First-principles data

When Mg6Zn2S3O2SeTe2 (Pmm2) is calculated with DFT (LDA) (remark: doubtful: it includes the strain energy of another functional's geometry), the alloy formation enthalpy from the Pmm2 parent compounds Zn8S3O2SeTe2 and Mg8S3O2SeTe2 is 69.83 meV per atom.